Simulation summary

At the r²SCAN-D4//ωB97X-D3(BJ) level, the gas-phase ion-pair formation e⁻ + Y(NH2)(OiPr)2 → Y(NH2)(OiPr)⁺ + OiPr⁻ + e⁻ (remark: not checked against measurements) shows a thermochemical onset at 0 K of 8.32 eV. According to HSE06, Zr on Si's site next to Zr on Si's site in α-quartz SiO2 (P3221) (net spin 1 μB at charge +1 and 0 μB at charge 0) (remark: it has rearranged away from the named sites; the pair isn't bound at some charges) has a (+1/0) defect level above the top of the valence band of 0.74 eV and a (+1/0) defect level below the bottom of the conduction band of 7.09 eV. According to PBEsol, an ordered alloy with Sb on 1 of 16 Cu sites in Cu (Fm-3m) (neutral Cu15Sb cell of symmetry Im-3m, in tension along [110], other stresses relaxed) has a true axial stress σ$_t$ under 1% tensile strain of 1.19 GPa, a true axial stress σ$_t$ under 2.5% tensile strain of 2.59 GPa, a true axial stress σ$_t$ under 5% tensile strain of 3.87 GPa, a true axial stress σ$_t$ under 6.2% tensile strain of 4.15 GPa, a true axial stress σ$_t$ under 7.5% tensile strain of 4.18 GPa and a true axial stress σ$_t$ under 8.8% tensile strain of 4.04 GPa. At the HISS level, a vacant zinc site in sphalerite zinc telluride (M$_{tot}$ = 0 μ_B at q = 0, M$_{tot}$ = 1 μ_B at q = -1) (remark: the spin is unsure; one vibration describes it poorly; from an extrapolated curve; such barriers missed their lab check, and real ones can be far lower) shows a Marcus electron-capture barrier, q = 0 of 0.16 eV, a classical barrier to hole trapping by the defect in charge state -1, from configuration-coordinate curves of 0.25 eV and an activation barrier for capture of a hole at charge -1, Marcus model of 0.13 eV. According to PBEsol, randomly distributed Si_Al substitutional defects in scandium trialuminide (Pm$\bar{3}$m) (4% of Al sites, equivalent to 2.9 per 100 total lattice sites) has a typical Si–Si nearest-neighbor distance of 5.17 Å, a typical separation of Si from its nearest Sc neighbour of 2.80 Å, a typical separation of Si from its nearest Al neighbour of 2.87 Å, a typical Sc–Sc nearest-neighbor distance of 4.06 Å, a typical separation of Sc from its nearest Al neighbour of 2.86 Å and a typical Al–Al nearest-neighbor distance of 2.86 Å. At the B3LYP-D4/C-PCM level, TS2 for W–O cleavage in WO$_2$(OH)-OWO$_2$OH (WO$_3$ cluster model) by F⁻ in water (no further explicit waters, etchant at 1 mol/L, a path on which the metal first binds the new group; at this point: W-O breaks and H transfer) shows a W-O bond distance (bond to the leaving group) of 2.669 Å and an imaginary frequency magnitude of 826 cm⁻¹. According to HSE06, an O vacancy with added 2 F near the interface of SiO2 on the polar faces of 4H-SiC (d = 2.6 Å into a-SiO$_2$ from interface 1, 4H-SiC(0001) Si face / a-SiO$_2$) (remark: one site in one model) has a net spin moment, q = 0 of 0.00 μB. According to rev-vdW-DF2, the band of the umbrella of CH3 bonded to Si (3 modes per cell) at the reacting site before the step O-SiMe3* + ZnEt2 → O-ZnEt* + SiMe3Et (earlier: SiMe3(NMe2) binds at O-H and loses NMe2 as HNMe2) on hydroxylated α-Al$_2$O$_3$(0001) (15.3 bridging OH/nm²) (1.4 nm² per periodic cell) (remark: not checked against measurements) has an infrared band strength per cell for out-of-plane polarisation of 27 km/mol. At the r2SCAN level, the iron interstitial in rhombohedral barium titanate (R3m) shows a Fe–O nearest-neighbour bond length for charge +4 of 1.80 Å, a Fe–O nearest-neighbour bond length for charge +2 of 1.89 Å and a Fe–O nearest-neighbour bond length for charge +1 of 1.94 Å. According to ωB97X-D3(BJ), the reactant complex of the gas-phase reaction Ru(C2H5)Cp(CO)2 + Si(CH3)(OSiH3)3 → Ru(CH3)Cp(CO)2 + Si(OSiH3)3(CH2CH3) (singlet; second reactant: a molecular model of a methyl; surface modeled: a low-k organosilicate) has an interatomic distance R(Ru-C) for the bond cleaved during the reaction of 2.13 Å, a Mayer bond order of the reaction's scissile Ru–C bond of 0.89, an interatomic distance R(Si-C) for the bond cleaved during the reaction of 1.84 Å, a Mayer bond order of the reaction's scissile Si–C bond of 1.23, a Ru-C internuclear distance for the bond formed in going from reactants to products of 4.83 Å and a ruthenium-carbon bond order from Mayer analysis for the bond that the reaction forms of 0.00. According to BEEF-vdW on rescaled rev-vdW-DF2 geometries, the Si/Ti-terminated (131) surface of C54-structured TiSi$_2$ containing one Hf-on-Si point defect at a depth of 0.5 Å (lattice constants ordered a < b < c, hafnium displaced from the site upon relaxation) (remark: the same calculation in rev-vdW-DF2 missed its lab check on pure metals) has a substitutional energy of Hf at the Si site (μ_Hf and μ_Si from the pure solids) of 0.07 eV and a solute segregation energy (zero at the corresponding site 4.6 Å deep, negative where this site is more stable) of -1.21 eV. According to PBEsol at r²SCAN's lattice, B on Mg's site next to Sc on Mg's site in MgO (Fm-3m) (charge +1, Cs symmetry, local vibrational mode: the 3rd highest of 3) (remark: its lab check passed, but had no case like this) has a wave number within the harmonic approximation of 786 cm⁻¹. According to HSE06-D3//r²SCAN+rVV10, AlEt3 adsorbed on bare GaAs(110) (intact molecule, surface coverage 0.74 nm^-2) (remark: the same calculation in r2SCAN+rVV10 missed its lab check; partly dissociated, with a bond stretched by over 18%; counts from the monomer, though the vapour can be largely dimers) has an adsorbate binding energy E$_b$ (more negative = stronger binding) of -1.82 eV. According to rev-vdW-DF2, bulk solid OsOF$_5$ (molecular crystal (Pna21, 4 f.u. per primitive cell)) (remark: this method missed its lab check on differences between like compounds; probably too high, as the crystal has no thermal expansion or disorder) has an entropy change from crystal to vapour at 298 K and a pressure of 1 bar of 169 J/(mol K). At the PBEsol on rescaled r²SCAN geometries level, a freestanding 1.17-nm-thick (10$\bar{1}$0)-oriented thin film of ruthenium (P6$_3$/mmc) (10 atomic planes, Ru termination top and bottom with bulk-truncated d$_{12}$ = 0.78 Å, ordered F adsorption on the top side, coverage 8.7 atoms/nm²) (remark: not checked against measurements) shows an adsorption energy per F atom relative to ½ F$_2$ (negative = bound, no ZPE) of -3.12 eV. According to HSE06, a tantalum-for-hafnium substitution in polar orthorhombic hafnium oxide (Pca2$_1$) (charge -2, spin 1/2, about C1 symmetry, nucleus: Hf with 7 O at 2.07 to 2.21 Å, 3.51 Å from the atom with the most spin) (remark: this charge is never the stable one; the electron may be partly the host's own) has a net unpaired spin inside the atomic Voronoi polyhedron of 0.004 electrons and a d contribution to the site's PAW-sphere spin magnetisation of 0.003 electrons. According to PBE0-D3(BJ)/SMD//B3LYP-D4, Si–N bond cleavage in SiF$_3$-N(CH$_3$)SiH$_3$ (a cluster model of SiCN) by HF together with H$_3$O⁺ in aqueous solution (associative route in 1 M pre-associated etchant with 3 extra explicit solvent waters) (remark: this method missed its lab check; in ωB97M-V/SMD it lies below a neighboring minimum, so is no barrier from that side) has a G$_{rel}$ of the 2nd TS (H transfer, 25 °C, reference: reactants at infinite separation) of 28.2 kJ/mol. At the r²SCAN-D4//ωB97X-D3(BJ) level, the gas-phase dissociative ionization e⁻ + InMe2(iPr-amd) → InMe2⁺ + iPr-amd + 2 e⁻ (iPr-amd: N,N'-diisopropylacetamidinato) (remark: not checked against measurements) shows a thermochemical onset at 0 K of 9.41 eV. According to ωB97M-V/SMD//B3LYP-D4, the aqueous cleavage of the Si-C bond of SiF3-CH(SiH3)2 (a cluster model of SiC or SiCO) by water (3 further explicit waters, in pure water, associative path) (remark: this method missed its lab check; a structure keeps a stray imaginary mode) has a ΔG of the product complex vs. separated reactants (25 °C) of -56.7 kJ/mol. At the r2SCAN level, N at the Σ3 (110) twist grain boundary in bcc W (one solute atom per 0.85 nm²) (remark: only its sign was checked against measurements) shows a Rice-Wang embrittlement energy per solute atom, signed negative for embrittlers and positive for cohesion enhancers, solute at its lowest-energy site on either fracture surface of -1.78 eV and a change in work of separation per area, solute in the most favourable surface site on either side of the fracture of -0.33 J/m2. At the G0W0@ωB97X-D3(BJ)//ωB97X-D3(BJ) level, gaseous Ga(NCO)2 (name: bis(isocyanato)gallium) (remark: not checked against measurements) shows an ionization energy of occupied level 13, counted from the highest, degenerate levels grouped of 34.1 eV. At the HSE06 on r²SCAN geometries level, heavily doped GaAs (F-43m) with 3.12% substitution of Ga by B ([B] = 6.9×10²⁰ cm⁻³) (regularly spaced neutral dopants, constrained to the pristine r2SCAN cell, no SO coupling) (remark: not checked against measurements) shows a cell volume times rms matrix element of the dopant potential between conduction states separated by 0.96 Å⁻¹ and lying 0.42 eV from the band edge of 88 eV Å³. At the PBEsol on HSE06 geometries level, the beryllium-magnesium pair (Be$_{Ga}$–Mg$_{Ga}$) in β-gallium oxide (C2/m) (charge -1, spin 1/2, on the Ga site with 4 O at a mean 1.84 Å and the Ga site with 6 O at a mean 2.00 Å, about C1 symmetry, nucleus: Ga with 4 O at 1.83 to 1.86 Å, 3.36 Å from the atom with the most spin) (remark: the isotropic part lacks core polarization) shows a gallium-69 contact hyperfine constant of -15.8 MHz and an anisotropic part (A∥ − a$_{iso}$)/2 of the ⁶⁹Ga hyperfine interaction of 0.61 MHz. According to DD-PBE0 on HSE06 geometries, the yttrium-hydrogen pair (Y$_{Zr}$–H$_{i}$) in monoclinic zirconia (charge -1, spin 1/2, about C1 symmetry, nucleus: Zr with 7 O at 2.03 to 2.29 Å, 3.32 Å from the atom with the most spin) (remark: not checked against measurements; this charge is never the stable one) has an e²qQ/h (⁹¹Zr) of -21.9 MHz. At the TASK on r²SCAN geometries level, Zn2SnO4 (P4122) with Cl on 1.56% of the O sites (7.7×10²⁰ cm⁻³) (periodic array of neutral dopants, site beside 3 Zn and 1 Sn, at the undoped r2SCAN lattice, no spin-orbit coupling) (remark: not checked against measurements) shows a cell volume times rms matrix element of the dopant potential between conduction states separated by 0.63 Å⁻¹ and lying 1.11 eV from the band edge of 36 eV Å³. According to HSE06-D3(BJ)//r²SCAN+rVV10, the reaction PH3(g) → PH2* + H* (dissociative adsorption; PH2 goes to the Al rest atom and H to the Al adatom) at an adatom and the nearest rest atom (bare Al and bare Al) on clean (0001) face of AlN in the (2×2) aluminum-adatom phase (A$_{cell}$ = 1.00 nm²) (remark: not checked against measurements) has an adsorption energy E$_{ads}$ of the reactant (negative = exothermic) of -1.64 eV. According to CCSD(T)//ωB97X-D3(BJ), the gas-phase dissociation ZnMe(tBu) → Zn(tBu) + CH3 (remark: not checked against measurements) has a BDE(0 K) of 3.03 eV. According to HSE06 ΔSCF on r²SCAN geometries, a Ga atom (with a share of the trapped electrons; neighbours O at 1.89, 1.89 and 1.94 Å; nearest metal In at 2.81 Å; 1.58 Å from the defect) at an O vacancy with one H 2.5 Å away (charge -1; as H on metal; the missing O was bonded to 3 In and 1 Ga; the metals nearest to the vacant site are Ga at 1.6 Å, In at 2.1 Å, In at 2.2 Å, In at 2.4 Å and In at 3.6 Å) in amorphous mixed oxide of indium, gallium and zinc in the atomic proportions 10:1:1 (remark: not checked against measurements; a learned potential made the glass; the structure isn't a minimum in HSE06; metals trap two of the electrons, and in HSE06 such forms are almost never as stable as charge +1; without the cell's charged background, about 0.2 eV higher per unit of positive charge) has a Ga 2p XPS binding energy shift vs. the mean over Ga atoms in the defect-free film of -0.45 eV. At the r2SCAN level, Ge (Fd-3m) substitutionally doped with 1.4×10²¹ cm⁻³ O (3.12 at.%) (periodic array of neutral dopants, at the undoped r2SCAN lattice, site symmetry mm2, no spin-orbit coupling, conduction band edge taken at L) (remark: not checked against measurements; the host is distorted throughout the cell; another form is close in energy, and other methods may prefer it; its carriers are neither clearly free nor bound) shows a dopant-induced shift of the lowest CBM sublevel of -0.449 eV, a spectral weight of the lowest level of the split conduction band edge of 7 %, a dopant-induced shift of the second-lowest CBM sublevel of -0.245 eV, a fraction of conduction-band-edge spectral weight in the second lowest of the split levels of 20 %, a doping-induced shift of the third-lowest CBM sublevel of 0.144 eV and a spectral weight of the third-lowest level of the split bottom of the conduction band of 24 %. According to BEEF-vdW on rev-vdW-DF2 geometries, an ordered monolayer of C6H6O (R-OH → RO* + H*, R = phenyl, H* on a surface anion) on bare tetragonal SrTiO3(001), TiO2-ended (packing density 3.3 molecules/nm², 1 per supercell) (remark: this kind of calculation missed its lab check; such changes were mostly too negative) has a change in work function after coating, taken as the vacuum-level step with band bending neglected of -0.24 eV. According to r²SCAN ΔSCF on r²SCAN+rVV10 geometries, an N atom (in C2H6N; bonded to 2 C, and to Ti of the surface) of the adsorbed product of the step Sn(NMe2)4 → Sn(NMe2)3* + NMe2* on clean TiN(100) (surface coverage 0.86 nm⁻²) (remark: not checked against measurements; the product may have lower forms; the hole is probably overscreened in this small cell) has a work-function-corrected N 1s binding energy shift (adsorbate-free surface Φ added) from N bonded to 2 C and Sn in tetrakis(dimethylamido)tin(IV) vapour of -2.72 eV and a final-state (screening) part of the N 1s shift (relative to N bonded to 2 C and Sn in gaseous Sn(NMe2)4, after adding the adsorbate-free surface's work function) of -2.00 eV. According to rev-vdW-DF2, an ordered monolayer of the phosphonic acid C4H11O3P (R-PO(OH)2 → RPO3* + H2, R = butyl) on pristine (111) facet of Ag (packing density 4.63 molecules/nm², 1 per supercell) has a no. of gauche bonds in tails of 0 per cell, a mean number of surface anchoring bonds of 7 per molecule and an average O–Ag bond length (molecule–surface) of 2.40 Å.